Simulation summary

* quartz (SiO2) (P3221, trigonal), pair made of a substitutional zirconium impurity at the silicon site and an oxygen vacancy (ZrSi–VO), charge +2, atom: O with 3 Si at 1.77 to 1.84 Å, 1.8 Å from the defect: r2SCAN ΔSCF (remark: such values missed their lab check) core-hole screening component of the oxygen 1s XPS chemical shift vs. the defect-free crystal -0.42 eV
* hydroxylated wurtzite ZnO(0001), with 5.6 bridging OH per nm², O atom (bonded to H and C, and to Zn of the surface; donating an H bond to O) of intact adsorbed acetic acid, coverage 0.92 per nm²: r2SCAN ΔSCF on r2SCAN+rVV10 geometries (remark: the slab has an unscreened polarization field; at best metastable, as a reacted form is lower; a bond of the surface opens) O 1s final-state shift vs. the substrate line 1.22 eV